Formula	Case	Theory	Remark	Molecular adsorption energy (negative if bound) [eV]
pristine (100) surface of TiN	dicarbonyl(cyclopentadienyl)(ethyl)ruthenium adsorbed on a full inhibitor layer of acetic acid (bound by AcOH → C2H3O2* + ½ H2; 5.6 per nm²), less one molecule per cell,, surface cell area 1.78 nm²	r²SCAN+rVV10	not checked against measurements	-1.24